Simulation summary

r2SCAN predicts that interstitial H in Mg2B [P-3m1] (remark: in a cell of 18 atoms) has a binding energy of one added H atom of -0.13 eV and a volume that one added H atom takes up of 3.4 Å³.

r2SCAN predicts that the point defect H_i in cubic Be2CuPt [Fm-3m, no. 225] has a binding energy of one added H atom of -1.17 eV and a volume that one added H atom takes up of 3.8 Å³.